Computed values

formula; space group; theory; surface energy σ [J m-2]
(110)-oriented MgGaNOF6 surface; Ima2; r2SCAN; 0.5
(10-12)-oriented Ra2Ba3AuSb3 surface; P63/mcm; r2SCAN; 0.5
(210)-oriented Ti4Cr2Ge5 surface; Ibam; r2SCAN; 1.8
(11-23)-oriented Co2SbTe surface; P-6m2; r2SCAN; 0.8
(107)-oriented Ni2Pd4Ag surface; I4/mmm; r2SCAN; 1.4
(111)-oriented SrSeS2 surface; P-421m; r2SCAN+rVV10; 0.5
(01-11)-oriented CaMgMnP2 surface; P3m1; r2SCAN; 0.7
(101)-oriented Sc2Nb3Mn9Al surface; Imma; PBEsol; 2.9